Calculated properties

Crystal, Symmetry, Theory, Atomic volume [Å^3/atom]
monoclinic Rh2 S1 Y6, P2₁/c, DFT (r2SCAN), 26